Calculated properties

| Formula | System | Functional | Remark | ΔH_rxn(298 K) [eV] |
|---|---|---|---|---|
| reaction Ru(acac)2(CO)2(g) + 1/3 CH3CH(CH3)OH(g) → Ru(s) + Hacac(g) + 1/3 CH3C(CH3)O(g) + 10/3 CH2CO(g) + 1/3 CO2(g) | Hacac: acetylacetone (enol), acac: acetylacetonate | ωB97M(2) with measured sublimation enthalpies | the same calculation in ωB97M-V missed its lab check | 4.81 |
| reaction MoOF4(g) + 19/9 CH3CH(CH3)OH(g) → Mo(s) + 2 CH3C(CH3)O(g) + 1/3 CO2(g) + 4/9 H2O(g) + 4 HF(g) | - | ωB97M-V with measured sublimation enthalpies | this method missed its lab check | 1.15 |